Computed values

At the r²SCAN+rVV10 level, CsRbO (F-43m) shows a net magnetization of 0.00 Bohr magnetons per atom. At the r2SCAN meta-GGA level, Heusler Ru$_{2}$TiSn shows a volume of 15.3 Å³/atom. According to r²SCAN+U, Co$_{2}$(PO$_{4}$)F (C2/m) has a volume of 12.7 Å³/atom. According to r2SCAN meta-GGA, Nb4CP3 (P63/mmc) has a bulk modulus B of 211 GPa. According to r2SCAN meta-GGA, K$_{2}$Nb$_{5}$O$_{9}$ (P4/mmm) has a volumetric mass density of 5.52 g/cm³, a decomposition energy (negative if stable) of 12 meV per atom, a cohesive energy per atom of 6.28 eV/atom and a total DOS at the Fermi energy of 0.23 per eV per atom. According to r2SCAN meta-GGA, PdTiF$_{8}$ (Imm2) has a volume of 12.6 Å³/atom. According to r2SCAN meta-GGA, RbLaHf2O6 (P4/nbm) has a volume of 13.9 Å³/atom. At the r2SCAN meta-GGA level, La$_{2}$Fe$_{2}$Ga$_{2}$C (C2/m) shows a net magnetization of 0.00 Bohr magnetons per atom. At the r²SCAN+U, with Eu²⁺ and U = 5 eV level, cubic EuCl$_{2}$ shows a r2SCAN+U band gap including 4f electrons of 3.71 eV. At the r²SCAN+D4 level, Bi$_{2}$O$_{3}$ (Pnma) shows a net magnetization of 0.00 Bohr magnetons per atom. At the r2SCAN meta-GGA level, NiCoO(PO$_{4}$) (Imma) shows a volume of 10.2 Å³/atom. At the HSE06 hybrid DFT level, LiTl$_{2}$YCl$_{6}$ (Fm-3m) shows a volume of 27.7 Å³/atom.